Calculated properties

Crystal, Symmetry, Case, Method, Remark, Result
MgCrMn2B4, "Pmmm, #47", -, hybrid DFT (HSE06), -, N(E) within ~0.2 eV of E_F 0.181 states/eV per atom; modulus of rigidity (Hill average) 162.3 GPa; Hill Young's modulus E_H 386.9 GPa; VRH Poisson's ratio 0.192; polycrystalline longitudinal sound velocity 8.879 km s⁻¹; polycrystalline shear wave velocity 5.480 km s⁻¹
Rb3MnH6, "Fm-3m, #225", -, DFT (r2SCAN), -, N(E) within ~0.2 eV of E_F 0.652 states/eV per atom; spin polarization near the Fermi level -99.39 %; modulus of rigidity (Hill average) 10.22 GPa; Hill Young's modulus E_H 27.05 GPa; elastic stiffness constant C12 13.49 GPa; elastic stiffness constant C44 6.89 GPa
HfTiMn3Ge4, "Fmm2, #42", -, DFT (r2SCAN), doubtful, N(E) within ~0.2 eV of E_F 0.326 states/eV per atom; spin polarization near the Fermi level 19.46 %; maximum local spin moment 2.571 μ_B
Co4In3Ni3, "P3m1, #156", using the Co4Pd3Ni3 cell parameters, DFT (r2SCAN), -, N(E) within ~0.2 eV of E_F 0.756 states/eV per atom; spin polarization near the Fermi level -59.92 %; maximum local spin moment 1.968 μ_B
YCuO3, "Pm-3m, #221", -, LDA (VWN), -, N(E) within ~0.2 eV of E_F 0.206 states/eV per atom
ZrTiCrC, "P-6m2, #187", -, MS0, doubtful, N(E) within ~0.2 eV of E_F 0.684 states/eV per atom; spin polarization near the Fermi level -15.28 %; maximum local spin moment 1.847 μ_B
HfCu6Sb, "P4/mmm, #123", -, DFT (LDA), -, N(E) within ~0.2 eV of E_F 0.356 states/eV per atom
TiCo4Ir, "F-43m, #216", -, revTPSS, doubtful, N(E) within ~0.2 eV of E_F 1.131 states/eV per atom; spin polarization near the Fermi level -54.95 %; maximum local spin moment 1.574 μ_B
PtLi5, "C2/m, #12", -, DFT (r2SCAN), -, N(E) within ~0.2 eV of E_F 0.363 states/eV per atom
Hf6CO2, "P-31m, #162", -, DFT (LDA), -, N(E) within ~0.2 eV of E_F 0.809 states/eV per atom
TiPtNi2Al4, "R3m, #160", -, rMS-RPBEl, -, N(E) within ~0.2 eV of E_F 0.636 states/eV per atom
Ti3NiS6, R-3, -1.5% uniaxial strain along [1-100], DFT (r2SCAN), -, "N(E) within ~0.2 eV of E_F 0.342 states/eV per atom; energy difference ΔE with respect to the unstrained lattice 2.038 meV atom⁻¹; σ (uniaxial, tension positive) -2.397 GPa"
RhCu6Pt, "P-6m2, #187", -, hybrid DFT (HSE06), -, N(E) within ~0.2 eV of E_F 0.341 states/eV per atom
Ge2Ga2S5, "P-3m1, #164", "ε_biax = -3.6% in the (0001) plane, all other strains zero", N12-SX, -, N(E) within ~0.2 eV of E_F 0.092 states/eV per atom
ordered ZrS1.5Se0.5, "Fmm2, #42", at p = 16 GPa, GFN1-xTB (tight binding), -, N(E) within ~0.2 eV of E_F 0.957 states/eV per atom
LaPtAlGe, "Cmcm, #63", "under uniaxial strain of +2% in the [010] direction, other dimensions fixed", AM05, -, N(E) within ~0.2 eV of E_F 0.625 states/eV per atom
LiAg2, Fd-3m, -, HSE03, -, N(E) within ~0.2 eV of E_F 0.287 states/eV per atom
ZrNb2SiC4, "P3m1, #156", -, DFT (r2SCAN), -, N(E) within ~0.2 eV of E_F 0.185 states/eV per atom
PdSi2, Fm-3m, -, DFT (r2SCAN), -, N(E) within ~0.2 eV of E_F 0.283 states/eV per atom; average band velocity magnitude at E_F 8.300 10⁵ m/s; energy per atom referenced to the C2/m structure -21.80 meV atom⁻¹
Zn3Al4Ga, "R-3m, #166", sheared by +2.4% between the [1-100] and [11-20] axes, hybrid DFT (HSE06), -, N(E) within ~0.2 eV of E_F 0.269 states/eV per atom
SrAuAl2Ge, I4mm, -, LAK, -, N(E) within ~0.2 eV of E_F 0.231 states/eV per atom
YFeC2, Amm2, -, PBEsol+SOC, -, N(E) within ~0.2 eV of E_F 0.580 states/eV per atom; maximum local spin moment 0.786 μ_B; largest orbital moment magnitude on any atom 0.025 μ_B
Mn2CrSe4, "P-42m, #111", -, rev-vdW-DF2, "doubtful: the run may have ended in a false, metastable or unconverged electronic or spin state", N(E) within ~0.2 eV of E_F 1.117 states/eV per atom; spin polarization near the Fermi level -40.01 %; maximum local spin moment 3.543 μ_B
PdPtGe, "P63mc, #186", "biaxial ε_∥ = +2.4%, (0001) plane", SCAN, -, N(E) within ~0.2 eV of E_F 0.368 states/eV per atom